Compound, Space group, Case, Theory, Remark, Surface energy [J/m²]
K2ZnSn intermetallic, Cmcm, (310) facet, r2SCAN, perhaps lowered by a distortion, 0.4